Simulation summary

Within ωB97X-D3(BJ), the reactant complex of the gas-phase reaction Ru(cyclo[CHCHCHCHN])(EtCp) + SiH(OSiH3)3 → RuH(cyclo[CHCHCHCHN]) + Si(OSiH3)3(cyclo[C(CH2CH3)CHCHCHCH]) (singlet; second reactant: a molecular model of a hydride; surface modeled: silica) is found to have a r_Ru–C (bond cleaved in the reaction) of 2.15 Å, a Ru-C MBO (bond broken on reaction) of 2.56, a r_Si–H (bond cleaved in the reaction) of 1.47 Å, a Si-H MBO (bond broken on reaction) of 0.96, a Ru–H separation for the bond created by the reaction of 3.52 Å and a Ru-H MBO (bond formed on reaction) of 0.00.
Within ωB97X-V, the transition state of the gas-phase ligand exchange Ru(C2H5)Cp(CO)2 + Al(CH3)3 → Ru(C2H5)(CH3)(CO)2 + Al(CH3)2Cp (singlet path, step 1 of 2) is found to have a r_Ru–C (bond cleaved in the reaction) of 2.32 Å, a Ru-C MBO (bond broken on reaction) of 1.08, a r_Al–C (bond cleaved in the reaction) of 2.00 Å, an Al-C MBO (bond broken on reaction) of 0.93, a Ru–C separation for the bond created by the reaction of 2.79 Å and a Ru-C MBO (bond formed on reaction) of 0.16.
the gas-phase reaction Ru(C2H5)Cp(CO)2 + Si(NH2)(OSiH3)3 → Ru(NHSi(OSiH3)3)Cp(CO)2 + C2H6 (second reactant: a molecular model of an amino group on oxide; surface modeled: silicon oxynitride) was studied in ωB97X-D3(BJ), where its bond length r(Ru–C) (reactant 1, reacting bond) equals 2.13 Å, its Mayer bond order in reactant 1 of the Ru–C bond involved in the reaction equals 0.91, its Hirshfeld stockholder charge of the first reactant's ruthenium atom equals 0.33 e, its separation between the H and N atoms of the second reactant's reacting bond equals 1.01 Å and its MBO(H–N) for the reacting bond in the second reactant equals 0.93.
the gas-phase protolysis Ru(CH3)Cp(CO)2 + HCl → Ru(CH3)Cl(CO)2 + CpH was studied in ωB97X-D3(BJ), where its bond length r(Ru–C) (reactant 1, reacting bond) equals 2.25 Å, its Mayer bond order in reactant 1 of the Ru–C bond involved in the reaction equals 1.84, its Hirshfeld stockholder charge of the first reactant's ruthenium atom equals 0.33 e, its separation between the H and Cl atoms of the second reactant's reacting bond equals 1.28 Å and its MBO(H–Cl) for the reacting bond in the second reactant equals 0.99.
Within ωB97X-D3(BJ), the transition state of the gas-phase ligand exchange Ru(C2H5)Cp(CO)2 + SiH2I2 → RuCpI(CO)2 + SiH2ICH2CH3 (singlet path) is found to have a r_Ru–C (breaking bond) of 2.49 Å, a breaking-bond Ru-C MBO of 0.42, a r_Si–I (breaking bond) of 2.69 Å, a breaking-bond Si-I MBO of 0.74, a forming Ru–I bond length of 4.01 Å and a Mayer bond order of the incipient Ru···I bond of 0.06.